Compound	Symmetry	Theory	Remark	Energy of mixing from LaAlO3 and LuAlO3 in the Imma structure [meV/atom]
orthorhombic LaLuAl$_2$O$_6$	#44	GGA-PBEsol	doubtful: the cell and its end members may not have kept one structure	17.93